First-principles data

r2SCAN meta-GGA gives Al2 Ga4 P1 Sb5 in R3 a volume per atom of 27.5 Å3/atom.
DFT (PBEsol) gives Zn4S2SeTe in P3m1 (+2% uniaxial strain along [0001]) a volume per atom of 22.2 Å3/atom.
PET-OMAD-S (machine-learned potential) gives Pb4SnSe2Te3 in Imm2 a volume per atom of 31.1 Å3/atom.
DFT (PBEsol) predicts that Lu2 Pt5 Si2 in P4/mmm has a volume per atom of 16.4 Å3/atom.